formula	space group	system	functional	remark	result
Ni4Zn	#87	-	PBEsol+SOC	-	density of states within about 0.2 eV of the Fermi level 1.286 states/eV per atom; largest spin moment on one atom 0.304 μB; largest orbital moment on one atom, in size 0.024 μB
Pd5Au7	#12	(100)-oriented surface, 6.4 Å film	r2SCAN meta-GGA	doubtful	density of states within about 0.2 eV of the Fermi level 0.614 states/eV per atom
BaPtZn	P-6m2	(11-20) surface, 4.4 Å film	HSE06 hybrid DFT	doubtful	density of states within about 0.2 eV of the Fermi level 0.345 states/eV per atom
Fe6CoPt2Ni	#99	(110)-oriented surface, 5.8 Å film	DFT (PBEsol)	-	density of states within about 0.2 eV of the Fermi level 0.891 states/eV per atom; largest spin moment on one atom 3.189 μB